{"compound": "SiGe", "space_group": "P-3m1", "system": "neutral Ge vacancy (next to 1 Ge and 3 Si), under -1.2% of biaxial strain in the (0001) plane, 32-atom cell", "method": "LDA", "largest spin moment on one atom [μB]": 0.000}